Crystal & Symmetry & System & Method & Remark & Result \\
\hline
Ga3P2As & Imm2 & (010) surface, 17.5 Å film & LDA & - & E_surf 1.01 J m-2 \\
LiOsO3 & R-3c & Bi_{Os} center, on 1 of 8 sublattice sites & LDA & doubtful: it includes the strain energy of another functional's geometry & ΔE_sub 1.69 eV \\